Calculations on adsorbed AlH(CH3)2I → adsorbed AlH(CH3)2 + adsorbed I on η2-CuAl(001) with Al/Cu termination, lattice axes labelled so that b < c < a with harmonic transition-state theory on r2SCAN+rVV10//rev-vdW-DF2 (remark: the same calculation in rev-vdW-DF2 missed its lab check on barriers) yield a log10 of the forward rate coefficient in s⁻¹ at 200 °C of 8.3, a log10 of the forward rate coefficient in s⁻¹ at 300 °C of 8.9, a log10 of the forward rate coefficient in s⁻¹ at 400 °C of 9.4 and a log10 of the reverse rate coefficient in s⁻¹ per surface site at 300 °C, for unit coverages of the reacting species of 6.8.
Calculations on a lone Ag adatom at a square-microfaceted A step on Hf(0001) with transition-state theory on r2SCAN+rVV10 with PBEsol's prefactor (remark: this method missed its lab check on barriers; the slab's magnetism may be an artefact; only a scale, as the barrier is under 3 kT) yield an adatom jump rate per path on the terrace at 250 °C of 7.7e+10 s⁻¹ and an adatom jump rate per path on the terrace at 400 °C of 1.5e+11 s⁻¹.
With RPBE//rev-vdW-DF2, we obtain for the reaction Ir(hfac)(CO)2(g) + 15/2 O3(g) → Ir(s) + 5/2 CF2O(g) + 9/2 CO2(g) + 15/2 O2(g) + HF(g) (hfac: hexafluoroacetylacetonate) (remark: this method missed its lab check, putting depositions too far uphill) an electronic energy of reaction of -27.82 eV, a reaction free energy ΔG(T = 200 °C, pi = 1 bar for each gas) of -32.75 eV, a reaction free energy ΔG(T = 300 °C, pi = 1 bar for each gas) of -33.77 eV and a reaction free energy ΔG(T = 400 °C, pi = 1 bar for each gas) of -34.78 eV.
Calculations on a titanium substitutional on hafnium (TiHf) in ordered Hf0.5Zr0.5O2 (Pc, #7) (net spin 1 μB at charge -1 and 2 μB at charge -2) with HISS + one-dimensional multiphonon theory with HSE06 coupling (remark: such values missed their lab check badly, and real capture can be far faster) yield a direct multiphonon electron capture cross-section at 300 K, charge state -1 of 6.5e-17 cm².
Calculations on a Zn atom (bonded to 4 O; 3.53 Å from the defect) at interstitial H (charge -1; as a hydroxyl; nearest metals Zn at 2.3 Å, Zn at 2.3 Å, Zn at 2.5 Å, Zn at 2.5 Å and In at 2.6 Å) in amorphous oxide of In and Zn in the atomic ratio 1:5 with DFT (r2SCAN) (remark: not checked against measurements; a learned potential made the glass; it may ionize in a larger cell; metals trap two of the electrons, and in HSE06 such forms are almost never as stable as charge +1; without the cell's charged background, about 0.2 eV higher per unit of positive charge; with the core hole its sign may differ) yield a Zn 1s binding energy shift in the initial-state approximation, relative to the Zn mean in the pristine film of -0.06 eV and an initial-state ΔBE(Zn 1s) vs. the same atom without the defect of 0.11 eV.
Calculations on the band of the C-H stretch of CH3 bonded to N (the highest in wavenumber of 3 such; one mode per cell) at the reacting site after the step SiMe3(NMe2) → SiMe3* + NMe2* on bare hexagonal La2O3(0001) (1.2 nm² cell) with rev-vdW-DF2 (remark: the product may have lower forms) yield a mean internuclear distance r of the bonds taking part in the stretch of 1.109 angstrom.
With r2SCAN molecular dynamics, we obtain for one impact of a neutral 25 eV Kr atom on Si(100)-(2×1), with one Br on each dimer atom (incident along the normal, aimed at a point 0.1 Å from the highest Si atom, on a line that passes 0.77 Å from Br 2.1 Å above the top and 0.10 Å from Si at the top, slab at 0 K, depths below the host's highest atom, negative above it) (remark: one trajectory, not a mean) a kinetic energy (KE) of the substrate atoms at a simulation time of 1.3 fs of 0.00 eV, a kinetic energy (KE) of the substrate atoms at a simulation time of 9.8 fs of 0.00 eV, a kinetic energy (KE) of the substrate atoms at a simulation time of 18.4 fs of 0.01 eV, a kinetic energy (KE) of the substrate atoms at a simulation time of 27.3 fs of 0.25 eV, a kinetic energy (KE) of the substrate atoms at a simulation time of 38.4 fs of 5.56 eV and a kinetic energy (KE) of the substrate atoms at a simulation time of 41.3 fs of 8.62 eV.
With ωB97M-V/SMD//B3LYP-D4, we obtain for the second transition state of Si-O bond rupture in the wet etching of SiO2 by aqueous HF2⁻ (cluster model SiF3-OSi(OH)3) (1 further explicit water, etchant at 1 mol/L, associative path; at this point: Si-F forms and H transfer) a Wiberg bond index of the Si–O bond to the leaving group of 0.63, a net atomic charge of the silicon centre from intrinsic atomic orbitals of 2.04 e, an IAO partial charge of the leaving oxygen atom of -1.03 e and a WBI of the forming Si–F bond of 0.08.
Calculations on substitutional Ag on the Si site at the Si-terminated CoSi2(111)/β-Si3N4(0001) coincidence interface (most stable site, one solute atom per 0.49 nm², matched at 4:1 surface cells, rotated by 0°, Si3N4 strained by -1.2% and -1.2%) with DFT (r2SCAN) (remark: an idealized interface, with no sites tried inside the Si3N4) yield a closest Ag-Si separation at the solute atom of 2.38 angstrom, a closest Ag-Co separation at the solute atom of 2.48 angstrom, a Bader charge on the Ag solute atom of -0.21 e and a Voronoi volume of the Ag solute of 15.1 Å³.
With HISS, we obtain for a Si vacancy with added 3 H near the interface of nitrided SiO2 on 4H-SiC(11-20) (2.2 Å into the 4H-SiC from interface 1) (remark: one site in one model; the defect moves or rebonds away from this site; includes a wider rearrangement of the stack; not checked against measurements) an energy released on binding 3 free H atoms at constant charge +1 of 11.10 eV, an energy released on binding 3 free H atoms at constant charge 0 of 12.32 eV and a binding energy (positive if bound) relative to 3 free H atoms (Fermi level at mid-gap of 4H-SiC) of 12.24 eV.
With hybrid DFT (HSE06), we obtain for La on Zr's site next to N on O's site in ZrSiO4 (I41/amd) (charge 0, spin 1, about Cs symmetry, nucleus: Zr with 7 O at 2.05 to 2.30 Å and 1 N at 2.29 Å, 2.29 Å from the atom with the most spin) (remark: the ground state is unsure; the isotropic part is numerically unsure by about 3 MHz; the isotropic part lacks core polarization) a ⁹¹Zr hyperfine interaction tensor eigenvalue closest to zero of 9.10 MHz, a ⁹¹Zr hyperfine interaction tensor eigenvalue of second-largest magnitude of 9.64 MHz and a zirconium-91 principal hyperfine coupling (largest in magnitude) of 11.1 MHz.
Calculations on a titanium–hydrogen defect pair (Ti_Hf–H_i) in m-hafnium oxide (charge 0, C1 symmetry, local vibrational mode: the 2nd highest of 3, a bend or wag of H across its bond to O) with DFT (r2SCAN) yield a Δω_harm (¹⁶O → ¹⁸O at an O site 0.98 Å from the defect H) of -2.0 cm⁻¹.
Calculations on gold diffusion via vacancies in Ta2C (tantalum hemicarbide) (P-3m1, #164) (on Ta's site, paired with a vacancy of Ta) with PBEsol on r2SCAN geometries (remark: not checked against measurements; activation energies built on it missed their lab check) yield an Em in the (001) plane of 2.81 eV, an upper bound on the barrier to 3D long-range migration, Em of 4.75 eV and a highest saddle-point energy for solute jumps, relative to the most stable solute–vacancy pair of 2.07 eV.
Calculations on 1,3-CHD* on Ru(0001) precovered with 4.9 C2H5 nm⁻² (1.02 nm² cell, chd: 1,3-cyclohexadiene) with rev-vdW-DF2 (remark: the layer has a lower arrangement that the search missed; the search may have missed a lower arrangement of the layer) yield a Bader net charge Q_ads of -0.45 e, a work function shift upon adsorption of 0.05 eV and a highest harmonic vibrational frequency of the adsorbate of 3077 cm⁻¹.
Calculations on the gas-phase dissociative electron attachment e⁻ + SnF4(PH3) → SnF4⁻ + PH3 with CCSD(T)//ωB97X-D3(BJ) (remark: not checked against measurements) yield a thermochemical reaction threshold ΔE(0 K) of -1.82 eV.
With RPBE on r2SCAN geometries, we obtain for chromium diffusion via vacancies in VN (vanadium nitride) (P-6m2, #187) (on V's site, paired with a vacancy of V, rich limits set by the pure elements or spontaneous vacancies, ignoring other compounds) (remark: the same calculation in r2SCAN missed its lab check; diffusion in real samples may be far faster) a Q with thermal equilibrium vacancies (V-rich limit) of 6.59 eV and a Q with thermal equilibrium vacancies (N-rich limit) of 4.65 eV.
With r2SCAN+rVV10, we obtain for a gain peak (mostly the umbrella of CH3 bonded to Si) in the infrared difference spectrum (after less before, reacting groups only, field normal to the surface, 20 cm-1 line width) of the step O-H* + SiMe3(OMe) → O-SiMe2(OMe)* + CH4 on amorphous SiO2 with 4.1 OH/nm² (1.5 nm² cell) (remark: such values missed their lab check in r2SCAN+rVV10; one small patch, and a learned potential made the glass; the product may have lower forms) a harmonic frequency ω of 1283 cm⁻¹.
With hybrid DFT (HSE06), we obtain for a zirconium–zirconium defect pair (ZrAl–ZrAl) in α-alumina (charge -1, spin 1/2, about Ci symmetry, nucleus: Al with 6 O at 1.85 to 2.00 Å, 3.55 Å from the atom with the most spin, mean of 2 alike) (remark: the isotropic part lacks core polarization) an a_iso(²⁷Al) of 7.09 MHz and a b(²⁷Al) = (A∥ − A_iso)/2 of 0.53 MHz.
Calculations on an O atom (bonded to 3 Ga; 2.96 Å from the defect) at an O vacancy holding two H (charge +2; as one H on metal and a hydroxyl; the missing O was bonded to 3 Ga; nearest metals Ga at 1.8 Å, Ga at 2.3 Å, Ga at 2.7 Å, Ga at 3.0 Å and Ga at 3.0 Å) in amorphous In-Ga oxide (In:Ga = 1:2) with LAK on r2SCAN geometries (remark: such values missed their lab check; a learned potential made the glass) yield a ¹⁷O C_Q of 6.18 MHz.
Calculations on an O atom (bonded to 3 Ga; 3.16 Å from the defect) at an O vacancy (charge +2; the missing O was bonded to 2 Ga and 1 Zn; nearest metals Ga at 1.6 Å, Ga at 2.4 Å, Zn at 2.8 Å, Ga at 3.4 Å and Ga at 3.6 Å) in amorphous oxide of Ga and Zn in the atomic ratio 5:1 with LAK on r2SCAN geometries (remark: such values missed their lab check; a learned potential made the glass) yield a ¹⁷O C_Q of 5.29 MHz.
Calculations on the reaction Ni(tmeda)Cl2* → NiCl2* + tmeda* on Al/Ni-terminated NiAl(110) precovered with 6.1 Cl per nm² (1.64 nm² cell, tmeda: tetramethylethylenediamine) with harmonic transition-state theory on optB88-vdW//rev-vdW-DF2 (remark: the same calculation in rev-vdW-DF2 missed its lab check on clean surfaces' barriers; the barrier may be too high, as the path starts above the reactants' lowest state; the search may have missed a lower arrangement of the layer; the path may rise further; any barrier to entering the layer is left out; only an estimate, as no saddle converged; may be too fast, as any rise to the separated fragments isn't counted) yield a common logarithm of the reaction probability per surface collision from the gas phase at 300 °C, layer blocking not included of 0.0.
With hybrid DFT (HSE06), we obtain for a carbon–vacancy defect pair (CN–VN) in beta-silicon nitride (on the N site with 3 Si neighbours at a mean 1.73 Å and the N site with 3 Si neighbours at a mean 1.74 Å, net spin 0 μB at charge 0 and 1 μB at charge -1) (remark: such energies were too low in their lab check) a photon energy of vertical emission on electron capture at charge 0, if radiative of 0.67 eV, an E_opt (vertical), electron photoionization to the conduction band from charge -1 of 3.40 eV, a vertical PL energy, valence band hole captured by the defect at q = -1 of 2.37 eV and a vertical valence-band-to-defect transition energy, initial charge 0 of 5.10 eV.
With HSE06 on r2SCAN geometries, we obtain for an In atom (bonded to 5 O; 3.88 Å from the defect) at an O vacancy (charge 0; the missing O was bonded to 2 Ga and 1 Zn; nearest metals Zn at 1.6 Å, Ga at 1.7 Å, Ga at 2.3 Å, Ga at 2.8 Å and Zn at 3.7 Å) in amorphous In-Ga-Zn-O (In:Ga:Zn = 1:2:1) (remark: such values missed their lab check, which had only other elements; a learned potential made the glass) a ¹¹⁵In NMR quadrupolar coupling parameter C_Q of 161 MHz.
Calculations on the reaction O-AlMe(OiPr)* + H2O → O-Al(OH)(OiPr)* + CH4 (co-reactant's ligand exchange; following O-H* + AlMe2(OiPr) → O-AlMe(OiPr)* + CH4; the grafted Al is bonded to one O and one OH of the surface) on amorphous Ta2O5 with 4.7 OH per nm² (1.27 nm² cell) with transition-state theory on r2SCAN+rVV10 (remark: this method missed its lab check on barriers; one patch of a glass that a learned potential made) yield a log10 of the rate coefficient in s⁻¹ for crossing the barrier out of the adsorbed state at 300 °C of 5.4 and a log10 of the rate coefficient in s⁻¹ for crossing the barrier out of the adsorbed state at 400 °C of 6.5.
Calculations on F occupying the oxygen site in amorphous 4:1:1 In-Ga-Zn oxide with DFT (r2SCAN) (remark: a learned potential made the glass; not checked against measurements; the sites that gave a value needn't be typical) yield a standard deviation over sites of the reaction energy for filling the O vacancy from ½F2 (charge +2 when empty, +1 when filled, Fermi level at the CBM) of 0.37 eV.
With rev-vdW-DF2 on r2SCAN+rVV10 geometries, we obtain for the reaction Si-Si + HCl → Si-Cl + H-Si of one molecule with one Si-Si bond in Si-rich a-SiN:H with 13 at.% H (Si52N56H16 model) (at one 2.43 Å bond picked for a low transition state, with the attacked Si bonded to 3 N and 1 Si, and the leaving Si to 1 H, 2 N and 1 Si at angles of 106°, 110° and 117° to the bond) (remark: barely checked against measurements; the glass is a bond-switching model; probably about 0.2 eV too low, to judge by coupled cluster on molecules; the highest of 2 saddles; the attacked bond doesn't fully break; a higher saddle may lie on the way) a barrier height ΔE‡ relative to the infinitely separated molecule and glass of 0.81 eV and a barrier height from the molecule's lowest-energy configuration adjacent to the bond of 1.24 eV.
With LC-ωPBE-D3(BJ)/SMD//B3LYP-D4, we obtain for the cleavage of the Si–O bond in the Al silicate model cluster SiF3-OAl(OH)2(H2O) by aqueous HF2⁻ (3 further explicit waters, etchant at 1 mol/L, an alternative to the lowest path found, associative path) (remark: this method missed its lab check; the metal has fewer neighbors than in many solids, so may react far more easily than its film; the metal may hold too few waters; forms with a further bridge, which can be much lower, were left out) an overall free-energy barrier ΔG‡ (25 °C, largest climb from the reactants or any earlier minimum) of 51.6 kJ mol⁻¹.
Calculations on supported Bi_5 on the bare CoSi2(111) surface terminated by the Si-Co-Si trilayer (unreacted with the surface) with RPBE (remark: the same calculation in r2SCAN+rVV10 missed its lab check; a larger cell may hold a lower, longer shape) yield a relative energy of the upright or heaped isomer with respect to the flat-lying isomer of 0.28 eV.
With HISS, we obtain for interstitial oxygen near the interface between amorphous HfO2 and the underlying amorphous InGaZnO4 (6.9 Å into the amorphous InGaZnO4 from interface 2, bonded to 1 In + 1 O + 1 Zn at charge 0, bonded to 1 Ga + 3 Zn at charge -2, Fermi level at the VBM of amorphous InGaZnO4, against O2 molecules) (remark: one site in one model; not checked against measurements) a defect formation energy E_f for q = 0 of 0.90 eV.
Calculations on gaseous Pt(CO)3(PMe3) (name: tricarbonyl(trimethylphosphine)platinum) with PBE0-D3(BJ)//ωB97X-D3(BJ) (remark: not checked against measurements) yield a first vertical ionization energy of 7.70 eV, an adiabatic ionization energy of 7.08 eV, an adiabatic electron affinity EA_ad (anion fragments into a weakly bound complex) of 0.48 eV and an anion vertical detachment energy (anion consists of loosely bound fragments) of 1.67 eV.
With HSE06 on r2SCAN geometries, we obtain for an O atom (bonded to 1 Ga and 2 Zn; 3.74 Å from the defect) at interstitial H (charge -1; as H on metal; nearest metals Ga at 1.5 Å, Zn at 2.1 Å, Ga at 2.7 Å, Zn at 2.9 Å and Ga at 3.1 Å) in amorphous Ga-Zn oxide (Ga:Zn = 1:1) (remark: such values missed their lab check; a learned potential made the glass; usually not the lowest form at this charge; includes a lasting rearrangement of the glass) a ¹⁷O C_Q of 5.23 MHz.
With r2SCAN+rVV10, we obtain for the reaction Si-O + HCl → Si-Cl + H-O of one molecule with one Si-O bond in amorphous Si4O5N2 (at one 1.61 Å bond picked as typical, with the attacked Si bonded to 2 O and 2 N, and the leaving O to 2 Si at an angle of 167° to the bond) (remark: this method missed its lab check on reaction energies; a learned potential made the glass) an energy change on reaction, starting from the free gas and the gas-free glass (negative when favoured) of 1.13 eV.